Computed values

Calculations on Cd5Se4Te (R3m) with r2SCAN yield a lowest ω_opt(Γ) (< 0 if imaginary) of 22.07 cm^-1, a mean κ_lat (T = 300 K) of 4.834 W m⁻¹ K⁻¹, a κph(300 K) perpendicular to the c axis of 5.051 W m⁻¹ K⁻¹, a c-axis lattice thermal conductivity at 300 K of 4.401 W m⁻¹ K⁻¹ and a mean κ_lat of the monoisotopic crystal at T = 300 K of 4.916 W m⁻¹ K⁻¹.

With HISS+SOC, we obtain for Au2HgSiS2Se2 (Fmm2) a calculated direct band gap of 0.839 eV and a hole effective mass (harmonic mean over directions) of 0.235 m₀.